{"compound": "B1 carborundum", "method": "TPSS", "remark": "doubtful: it includes the strain energy of another functional's geometry", "relative energy E_rel (reference: R3m structure) [meV per atom]": 703.4}